[r2SCAN+rVV10] H-terminated Ge(001)-(2×1) except at the reaction site, reaction SnH4(g) → SnH3* + H* (dissociative adsorption; SnH3 goes to the Sn atom and H to the Ge atom) at the two atoms of one dimer (bare Ge and bare Sn), 2.56 nm² surface cell (remark: the saddle covers only part of the step): TS distance between the two Sn atoms that become bonded = 3.54 angstrom, R(H-Ge) in the transition-state geometry, new bond = 1.63 angstrom, R(Sn-H) in the transition-state geometry, bond broken = 2.15 angstrom, lower-bound estimate of the transition structure's imaginary frequency = 155 cm⁻¹